DFT results

At the DFT (PBEsol) level, Te-I (10-11) (16.0 Å thick film) shows a surface energy per unit area of 0.29 J/m^2.

According to MEAM (force field), PtFe (10-10) [R-3m, no. 166] (4.7 Å thick film) has a surface energy per unit area of 2.53 J/m^2.

According to DFT (PBE), Cs₂CaZnBr₆ (110) [Fm-3m, no. 225] (11.8 Å thick film) has a surface energy per unit area of 0.20 J/m^2.

At the DFT (PBEsol) level, RbK₅Cl₆ (010) [C2/m, no. 12] (13.4 Å thick film) shows a surface energy per unit area of 0.28 J/m^2.

At the DFT-LDA level, InGaZnO₄ (11-20) [R3m, no. 160] (6.6 Å thick film) shows a surface energy per unit area of 1.29 J/m^2.

According to revPBE, the (100) surface of ZnSiO3 [C2/m] (14.9 Å film) (remark: doubtful: it includes the strain energy of another functional's geometry) has a surface energy per unit area of 1.46 J/m^2.

According to RPBE, GeSiN₂O (010) [Cm, no. 8] (6.0 Å thick film) (remark: doubtful: it includes the strain energy of another functional's geometry) has a surface energy per unit area of 1.66 J/m^2.

According to EAM (force field), face-centered cubic Pd (111) (6.8 Å thick film) has a surface energy per unit area of 1.22 J/m^2. Measurements on Pd (fcc, Fm-3m) find a mean surface energy of 2.1 J/m².

According to r2SCAN meta-GGA, the (100) surface of AlSb [I-4m2] (8.2 Å film) (remark: doubtful: it includes the strain energy of another functional's geometry) has a surface energy per unit area of 0.59 J/m^2.

According to r2SCAN+SOC, the (10-10) surface of HgZnS2 [P63mc] (6.8 Å film) (remark: doubtful: it includes the strain energy of another functional's geometry) has a surface energy per unit area of 0.34 J/m^2.

According to DFT-LDA, beta-Si₃N₄ (0001) (5.9 Å thick film) has a surface energy per unit area of 3.17 J/m^2. When Si3N4 (phase not stated) is measured, the mean surface energy is 1.8 J/m² (powder, clean, not oxidised).

According to r2SCAN meta-GGA, ScAlN₂ (110) [P4/mmm, no. 123] (4.3 Å thick film) (remark: doubtful: it includes the strain energy of another functional's geometry) has a surface energy per unit area of 1.17 J/m^2.

At the MACE-MPA-0 (machine-learned potential) level, the (11-20) surface of Ca4Sb2Se [P-6m2] (9.9 Å film) shows a surface energy per unit area of 0.44 J/m^2.

According to MACE-MPA-0 (machine-learned potential), FeCoNi₂B₂ (110) [Fmm2, no. 42] (5.4 Å thick film) has a surface energy per unit area of 2.73 J/m^2.

At the MACE-MPA-0 (machine-learned potential) level, the (010) surface of SiGe2N4 [P21/m] (6.0 Å film) shows a surface energy per unit area of 1.92 J/m^2.

According to PET-MAD-S 1.6 (machine-learned potential), Sb₂Te₃ (010) [Immm, no. 71] (12.5 Å thick film) has a surface energy per unit area of 0.20 J/m^2.

At the WC level, the (001) surface of MoAlB MAB phase [Cmcm] (4.6 Å film) (remark: doubtful: it includes the strain energy of another functional's geometry) shows a surface energy per unit area of 2.95 J/m^2.

At the DFT (PBE) level, MnNiP (010) [Pnma, no. 62] (3.4 Å thick film) shows a surface energy per unit area of 1.62 J/m^2.

According to PW91, the (11-20) surface of CdHgZnSe3 [P3m1] (4.2 Å film) (remark: doubtful: it includes the strain energy of another functional's geometry) has a surface energy per unit area of 0.15 J/m^2.

According to r2SCAN meta-GGA, In₅As₄Sb (100) [I-4m2, no. 119] (8.8 Å thick film) (remark: doubtful: it includes the strain energy of another functional's geometry) has a surface energy per unit area of 0.52 J/m^2.

According to DFT (PBE), the (001) surface of Sc2AlN3 [Immm] (18.3 Å film) (remark: doubtful: it includes the strain energy of another functional's geometry) has a surface energy per unit area of 2.55 J/m^2.

According to DFT (PBEsol), MnP-type PdGe (001) (6.2 Å thick film) has a surface energy per unit area of 1.41 J/m^2.

According to DFT (PBE), InGa₄P₃As₂ (11-20) [R3m, no. 160] (4.0 Å thick film) has a surface energy per unit area of 0.43 J/m^2.

According to MACE-MPA-0 (machine-learned potential), CoCuAl₂ (100) [Pmn2₁, no. 31] (6.2 Å thick film) has a surface energy per unit area of 1.40 J/m^2.